{"compound": "SrFe2OS2", "space_group": "Pmmn", "method": "r2SCAN+rVV10", "formation energy [eV per atom]": -1.50}
{"compound": "Cr3O2F4", "space_group": "P41212", "method": "r2SCAN+rVV10", "formation energy [eV per atom]": -2.67}